{"compound": "α-cristobalite SiO2(101) with 4.9 single silanols per nm²", "system": "reaction O-SiH2(NMe2)* + NH3 → O-SiH2(NH2)* + HNMe2 (co-reactant's ligand exchange; following O-H* + SiH2(NMe2)2 → O-SiH2(NMe2)* + HNMe2; the grafted Si is bonded to one O of the surface), 1.63 nm² cell", "method": "HSE06-D3(BJ)//r2SCAN+rVV10", "remark": "not checked against measurements", "adsorption energy prior to reaction (negative values indicate binding) [eV]": -0.65, "reaction energy with reactants and products at infinite separation [eV]": 0.09, "ΔE_rxn (separated reactants → separated products, best site found) [eV]": 0.00, "relative energy of the adsorbed product state before desorption (separated reactants = 0) [eV]": -0.38, "volatile by-product desorption energy [eV]": 0.47}
{"compound": "Ge(110), with one H on each top Ge atom", "system": "etch step (*Ge)(*GeH)GeF2 + HF(g) → (*GeH)GeF3 + *GeH (HF breaking the Ge-Ge back bond; once the site has reacted with 1 HF), 1.36 nm² cell", "method": "r2SCAN+rVV10", "remark": "not checked against measurements", "pre-reaction adsorption energy (negative = favorable) [eV]": -0.41, "E(product) − E(separated reactants) [eV]": -0.56}